First-principles data

[rev-vdW-DF2//r2SCAN+rVV10] clean CoSi2(111) terminated by a Si-Co-Si trilayer, inhibitor layer of aniline (bound by aniline → C6H6N* + H*), 1.10 nm² cell (remark: r2SCAN+rVV10 missed its lab check on layers' densities and losses): reaction energy per molecule for raising the grafting density from 0 to 0.9 nm⁻² = -1.45 eV
[optB88-vdW//r2SCAN+rVV10] clean TiN (100) facet, inhibitor layer of CF3C2H4SH (bound by CF3C2H4SH → C3H4SF3* + ½ H2), 1.78 nm² cell (remark: r2SCAN+rVV10 missed its lab check on layers' densities and losses): reaction energy per molecule for raising the grafting density from 0 to 0.6 nm⁻² = -1.58 eV
[RPBE//r2SCAN+rVV10] bare tungsten(110), inhibitor layer of butanethiol (bound by BuSH → C4H9S* + ½ H2), 1.48 nm² cell (remark: r2SCAN+rVV10 missed its lab check on layers' densities and losses): reaction energy per molecule for raising the grafting density from 0 to 0.7 nm⁻² = -1.59 eV
[RPBE//r2SCAN+rVV10] bare molybdenum(110), inhibitor layer of iodoethane (bound by EtI → C2H5* + I*), 1.54 nm² cell (remark: r2SCAN+rVV10 missed its lab check on layers' densities and losses): reaction energy per molecule for raising the grafting density from 0 to 0.7 nm⁻² = -2.30 eV